1. Ag2AuNi5 (Fmm2): r2SCAN meta-GGA density of electronic states g(E) within roughly 0.4 eV on either side of the Fermi level 1.021 states/eV per atom, spin polarisation of the electronic states near the Fermi level -68.34 %, maximum spin magnetic moment on a single atom 0.713 μB
2. Au6PdAg (I4/mmm): PET-MAD-S 1.6 (machine-learned potential) mean atomic volume 17 Å³/atom